| formula | space group | system | method | remark | result |
|---|---|---|---|---|---|
| MoSi2 (molybdenum disilicide) | I4/mmm, No. 139 | silicon-site vanadium | RPBE | not checked against measurements | defect formation energy relative to the lowest-energy V site at the Mo-rich limit where a native defect becomes spontaneous 0.00 eV; defect formation energy relative to the lowest-energy V site at the Si-rich limit where a native defect becomes spontaneous 6.31 eV; formation energy relative to the most stable V site, at the midpoint of the chemical potential range 2.29 eV |
| NiSi (nickel monosilicide) | Pnma, No. 62 | silicon-site vanadium | RPBE | not checked against measurements; it's magnetic in only some functionals | defect formation energy relative to the lowest-energy V site at the Ni-rich limit where a native defect becomes spontaneous 0.00 eV; defect formation energy relative to the lowest-energy V site at the Si-rich limit where a native defect becomes spontaneous 3.10 eV; formation energy relative to the most stable V site, at the midpoint of the chemical potential range 1.23 eV |
| CoSi2 (cobalt disilicide) | Fm-3m, No. 225 | cobalt-site vanadium | RPBE | not checked against measurements | defect formation energy relative to the lowest-energy V site at the Co-rich limit where a native defect becomes spontaneous 2.57 eV; defect formation energy relative to the lowest-energy V site at the Si-rich limit where a native defect becomes spontaneous 1.67 eV; formation energy relative to the most stable V site, at the midpoint of the chemical potential range 2.12 eV |
| RuAl | Pm-3m | V on Al's site | RPBE | not checked against measurements | defect formation energy relative to the lowest-energy V site at the Ru-rich limit where a native defect becomes spontaneous 0.00 eV; defect formation energy relative to the lowest-energy V site at the Al-rich limit where a native defect becomes spontaneous 0.00 eV; formation energy relative to the most stable V site, at the midpoint of the chemical potential range 0.00 eV |